DFT results

InGaZnO4 [P2/m], Mg on Zn's site next to a vacancy of Ga, Ga and Zn ordered in rows, charge -3; r²SCAN; atoms-in-molecules (AIM) charge of one oxygen atom 1.4 Å from the defect's center -1.33 e; atoms-in-molecules (AIM) charge of one oxygen atom 1.8 Å from the defect's center -1.37 e; atoms-in-molecules (AIM) charge of one zinc atom 2.7 Å from the defect's center 1.34 e; Bader charge of one O atom 2.8 Å from the defect center (lower value of the 2 types at that distance) -1.38 e; net Bader charge of one oxygen atom located 2.8 Å from the center of the defect, for the higher-valued of 2 kinds of site there -1.26 e; mean Bader charge on 2 Ga atoms at 2.8 Å from the defect centre 1.91 e
Mo(110)-(2×1)-O (θ = 1/2, 3-fold hollow sites), surface O atom (bonded to 3 Mo, and to Si of the adsorbate; 0.3 Å above the adsorbate-free surface's top heavy atom) beside reacted SiMe3Cl (split into C3H9Si (on O) and Cl (on Mo)), surface concentration Γ = 0.89 nm⁻²; r²SCAN on r²SCAN+rVV10 geometries (remark: other products may be lower); O Bader charge (ground state) -1.42 e; q_Bader(O) with the core hole (hole charge included) -0.91 e
Mo(110)/amorphous Al₂O₃/Mo(110) with an excess of 6.2 O atoms nm⁻², O atom (bonded to 1 Al at 1.75 Å and 2 Mo at 2.01 to 2.20 Å; 1.7 Å into the amorphous Al2O3 from the electrode's outer plane) in a stack; r²SCAN (remark: one small model of the interface; the stack has a lower, rebuilt form); O Bader charge (ground state) -1.40 e; electron gain on the core-hole atom in bands within about 1 eV of the Fermi level -0.04
α-quartz SiO₂, S_O, charge state 0; r²SCAN; atoms-in-molecules (AIM) charge of one oxygen atom 3.4 Å from the defect's center -1.62 e; atoms-in-molecules (AIM) charge of one silicon atom 3.5 Å from the defect's center 3.23 e; atoms-in-molecules (AIM) charge of one oxygen atom 3.8 Å from the defect's center -1.62 e; atoms-in-molecules (AIM) charge of one silicon atom 4.4 Å from the defect's center 3.23 e; atoms-in-molecules (AIM) charge of one oxygen atom 4.9 Å from the defect's center -1.61 e
ordered Hf₀.₅Zr₀.₅O₂ [Pc], N_O–Va_O center, polar orthorhombic phase, Hf and Zr in alternate (001) planes, charge -1, on the O site with 2 Hf at 2.12 to 2.24 Å and 2 Zr at 2.15 to 2.26 Å and the O site with 2 Hf at 2.13 to 2.25 Å and 2 Zr at 2.13 to 2.26 Å, atom: O with 2 Zr at 2.10 to 2.15 Å and 1 Hf at 2.12 Å, 4.3 Å from the defect; r²SCAN; net Bader charge on O in the ground state -1.33 e; Δq_Bader(O) relative to the pristine bulk -0.01 e
uncovered (0001) face of ruthenium, O atom (in O3Ru; bonded to Ru, and to Ru of the surface) of the adsorbed product of the step RuO4 → RuO3* + O*, surface concentration Γ = 0.99 nm⁻²; r²SCAN on r²SCAN+rVV10 geometries (remark: the product may have lower forms); O Bader charge (ground state) -0.78 e; q_Bader(O) with the core hole (hole charge included) -0.61 e; extra electrons in the adsorbate's Bader volumes with the core hole relative to the ground state (overestimate of charge transfer) 0.88
Si(100)-(2×1), with one H on each dimer atom, O atom (in ClMoO2; bonded to Mo; one of 2 alike) of the adsorbed product of the step Si-H* + MoO2Cl2 → Si-MoO2Cl* + HCl, coverage 0.85 per nm²; r²SCAN on r²SCAN+rVV10 geometries (remark: the product may have lower forms); O Bader charge (ground state) -0.82 e
TaC [Fm3̄m], O diffusing interstitially, at the highest-energy saddle point for 3D diffusion, O coordinated by 1 C and 3 Ta; r²SCAN; O Bader charge -1.13 e; volume of the O atom's Bader basin 7.2 Å^3